HgBeGe2As4 (I-42m, tetragonal) by optPBE-vdW -> cell volume per atom 23.6 Å^3/atom
Ti3ZrHf4O4 (Cm, monoclinic), -0.8% biaxial strain in the (010) plane by r2SCAN meta-GGA -> cell volume per atom 14.1 Å^3/atom